Simulation summary

| Crystal | Space group | System | Theory | Remark | Result |
|---|---|---|---|---|---|
| ordered Mg₀.₅Zn₀.₅O | #26 | Pt_Mg defect, ordered phase of the alloy | DD-RSH-CAM | spin-orbit coupling matters here, and is left out; less sure for a partly filled d or f shell; the host's gap may be too wide | (1−/0) charge transition level above the VBM 4.34 eV; (1−/0) charge transition level below the CBM 1.40 eV; (2−/1−) charge transition level above the VBM 5.04 eV; (2−/1−) charge transition level below the CBM 0.69 eV |
| an extra Ti atom in silicon-rich hydrogenated amorphous silicon nitride (SiN:H) with 13% H | - | mean over cells' lowest sites | PBEsol on r²SCAN geometries | not checked against measurements; the glass is a bond-switching model; the guest binds to a flaw of the glass in some cells; an electronic state is unsure; inside a band | (3+/4+) charge transition level above the VBM -1.04 eV |
| β-Ga₂O₃ | #12 | Li_Ga-V_O associate, Ga site: 4-fold O coordination, mean distance 1.84 Å, O site: 3-fold Ga coordination, mean distance 1.91 Å, net moment 1 μB (q = +1) and 0 μB (q = 0) | DD-r²SCAN | - | (0/1+) charge transition level above the VBM 1.77 eV; (0/1+) charge transition level below the CBM 3.77 eV |
| interstitially incorporated Fe in amorphous Si₃N₄ | - | averaged over cells with only the lowest-energy site of each counted | HSE06 on r²SCAN geometries | not checked against measurements; a learned potential made the glass; the guest binds to a flaw of the glass in some cells | (1+/2+) charge transition level above the VBM 2.15 eV |
| B-Nb₂O₅ | #15 | Nᵢ defect | DD-RSH-CAM | a lower state may be missing; the guest may have taken a host atom's site; an unsure finite-size correction; this method missed its lab check | (3+/5+) charge transition level above the VBM 2.87 eV; (3+/5+) charge transition level below the CBM 1.95 eV |
| beta-Si3N4 | P63/m | Ge on Si's site next to Hf on Si's site, net spin 0 μB at charge 0 and 1 μB at charge -1 | r²SCAN | one charge is never the lowest (negative U); the pair isn't bound at some charges; this method missed its lab check | (1−/0) charge transition level above the VBM 4.03 eV; (1−/0) charge transition level below the CBM 0.96 eV |
| cubic AlP | - | Ba_Al defect | HSE | not checked against measurements | (1−/0) charge transition level above the VBM 1.29 eV; (1−/0) charge transition level below the CBM 0.99 eV |
| rhombohedral LaAlO₃ | #167 | vanadium substituting for aluminum, net magnetization 1 μB (q = +1), 2 μB (q = 0) | DD-r²SCAN | - | (0/1+) charge transition level above the VBM 2.97 eV; (0/1+) charge transition level below the CBM 3.28 eV |
| Al₇BN₈ | #8 | Sr_B defect, ordered phase of the alloy | DD-RSH-CAM | this method missed its lab check | (1+/2+) charge transition level above the VBM 0.48 eV; (1+/2+) charge transition level below the CBM 5.42 eV |
| Pb2ZrTiO6 | R3m | Be on Zr's site | HSE | the host's gap is unsure | (2−/0) charge transition level above the VBM 0.53 eV; (2−/0) charge transition level below the CBM 3.38 eV |
| stibnite Sb2S3 | Pnma | interstitial Au | r²SCAN+rVV10 with HSE06 band edges | a lower state may be missing; spin-orbit coupling matters here, and is left out; less sure for a partly filled d or f shell | (1−/1+) charge transition level above the VBM 1.21 eV; (1−/1+) charge transition level below the CBM 0.61 eV |
| rutile (TiO₂) | - | Co_Ti defect | HSE | not converged with the cell's size; less sure for a partly filled d or f shell; the host's gap is unsure; this method missed its lab check | (3−/2−) charge transition level above the VBM 2.95 eV; (3−/2−) charge transition level below the CBM 0.47 eV |
| interstitially incorporated Ru in amorphous La₂O₃ | - | averaged over cells with only the lowest-energy site of each counted | HSE06 on r²SCAN geometries | not checked against measurements; a learned potential made the glass | (3+/4+) charge transition level above the VBM 1.50 eV; (2+/3+) charge transition level above the VBM 2.41 eV; (1+/2+) charge transition level above the VBM 3.21 eV |
| 4H-SiC | #186 | C_Si-Cl_C associate, h site of C, k site of Si, net magnetization 1 μB in the +2 charge state and 0 μB in the +1 charge state, +2 charge state in a metastable structure | HSE | - | (1+/2+) charge transition level above the VBM 1.98 eV; (1+/2+) charge transition level below the CBM 1.16 eV |
| Ni adatom on freestanding monolayer 2H-MoS₂ under 4% biaxial tensile strain | - | - | rev-vdW-DF2 | such values missed their lab check | (0/1+) charge transition level above the VBM -0.25 eV; (0/1+) charge transition level below the CBM 1.15 eV; CTL (+1/0) w.r.t. vacuum -6.19 eV |
| hexagonal La₂O₃ | #164 | Ni_La defect, total spin moment of 2 μB in the -1 charge state and 1 μB in the -2 charge state, with a metastable structure in the -1 charge state | HISS | it has rearranged away from the named sites; this method missed its lab check | (2−/1−) charge transition level above the VBM 3.83 eV; (2−/1−) charge transition level below the CBM 2.06 eV |